Computed values

Cd5HgZn2Se8 in P3m1, +2% uniaxial strain along [0001] by SevenNet-l3i5+D3(BJ) (machine-learned potential) -> cell volume per atom 27.5 Å3/atom
V₂Sc₃Si₃ in #193 by PBE -> maximum site-projected spin moment 0.000 μ_B
Zn₂MgO₃ in #186 by PBEsol -> density 4.738 g/cm³, average nearest-neighbour interatomic distance 1.973 Å, cell parameter a 3.256 Å, unit cell dimension c 15.51 Å
PdCuAgCo in #156, (0001)-plane biaxial strain: +1.6% by PBEsol -> cell parameter a 4.891 Å, unit cell dimension c 8.724 Å, density 9.281 g/cm³, average nearest-neighbour interatomic distance 2.515 Å, distance from cobalt to the closest atom in its first coordination shell 2.431 Å, maximum distance from Co to its first-shell neighbors 2.682 Å
Ba₂Ge₃ in #44 by PBEsol -> N(E) within ~0.2 eV of E_F 0.624 states/eV per atom
WSiC₂ in #160 by r2SCAN (remark: doubtful: it includes the strain energy of another functional's geometry) -> heat of formation 0.25 eV/atom
SnSe, two-dimensional (2D) nanosheet, in-plane strain: +1%, biaxial by PBEsol -> lowest zone-center optical phonon frequency (negative if imaginary) 32.07 cm-1
V₂BiTaO₁₀ in #6 by PBE -> cell parameter a 3.999 Å, unit-cell edge length b 3.835 Å, unit cell dimension c 12.82 Å, density 5.506 g/cm³, average nearest-neighbour interatomic distance 1.836 Å, cell angle beta (conventional cell) 90.21 °
CoPtSi4 in I41/amd, on the lattice of CoNiSi4 by PW91 -> N(E) within ~0.4 eV of E_F 0.188 states/eV per atom
MoHf in #65 by PBEsol (remark: doubtful: it includes the strain energy of another functional's geometry) -> heat of formation 0.10 eV/atom
Zr₄CBi₄ in #139 by PET-OMAD-S (machine-learned potential) (remark: without LO-TO splitting) -> top zone-centre optical mode 349 cm-1
Li2NbBiO6 in R3, R3 order with 50% unlike pairs by PBE (remark: doubtful: it includes the strain energy of another functional's geometry) -> E_rel (reference: R3 ordering, 70% unlike pairs) 88.70 meV/atom
In4Se3S in P3m1, +2% biaxial strain in the (0001) plane by MACE-MPA-0+D3(BJ) (machine-learned potential) -> cell volume per atom 30.3 Å3/atom
NbZrPb₂O₆ in #160 by revPBE (remark: doubtful: it includes the strain energy of another functional's geometry) -> total-energy difference E − E_Fm3̄m -4.38 meV/atom
Sb₆STe₈, two-dimensional (2D) nanosheet, in-plane strain: +2.4%, biaxial by HSE03 -> E_vac − E_VBM 5.26 eV
PtMnS₂ in #12 by PET-OMat-S (machine-learned potential) -> Debye characteristic temperature from elastic data 213.1 K
AlAgCu2 in P2/m by r2SCAN -> calculated band gap E_g 0.00 eV
In₂YN₃ in #71, at the lattice parameters of YSc₂N₃ by LDA -> calculated band gap E_g 0.86 eV
FeO₄ in #15 by r2SCAN+rVV10 -> effective mass of electrons 1.88 m0
OsZn₄N₄ in #215 by PET-OMat-S (machine-learned potential) -> cell volume per atom 13.6 Å3/atom
ZnSnO3 in C2/m, -1.5% uniaxial strain along [001] by MACE-MPA-0 (machine-learned potential) -> cell volume per atom 12.7 Å3/atom
CaF₂ in #225, (111)-plane biaxial strain: -0.5% by HSE06@PBE -> calculated smallest direct gap 10.17 eV; vs experiment: unstrained CaF2 (fluorite, Fm-3m): smallest direct gap = 11.7 eV (single crystal, Γ15-Γ1 interband transition, above exciton peak, reflection spectra)
WMoO₅ in #107 by PBEsol -> N(E) within ~0.2 eV of E_F 0.406 states/eV per atom
WCa₂TeO₈ in #82 by r2SCAN -> calculated band gap E_g 3.64 eV
BiTlCs₂F₆ in #225 by PBE0 -> calculated smallest direct gap 4.107 eV
Ta2WMoC4 in Amm2, +3% biaxial strain in the (010) plane by PBEsol -> N(E) within ~0.2 eV of E_F 0.623 states/eV per atom, strain energy 42.19 meV/atom, mean in-plane stress σ_∥ (positive = tensile) 19.83 GPa
SnCrF₆ in #148, at the lattice parameters of CuSnF₆ by PBE -> magnetic moment 0.45 μ_B/atom
Sn₂RbCsCl₆ in #123 by PBEsol -> hole effective mass m_h* harmonically averaged over directions 0.058 m0
W₃Nb₂TaC₅ in #8, (010)-plane biaxial strain: +1% by MACE-MPA-0 (machine-learned potential) -> strain energy 3.105 meV/atom, mean in-plane stress σ_∥ (positive = tensile) 4.136 GPa
Ga₉Co₃Lu₂ in #63 by PBE -> cell volume per atom 15.5 Å3/atom
ZnSiN₂ in #160, (0001)-plane biaxial strain: +1% by PBE -> calculated smallest direct gap 0.497 eV
ZrHf₂GeO₈ in #25 by GW (G0W0@PBE) -> calculated band gap E_g 2.08 eV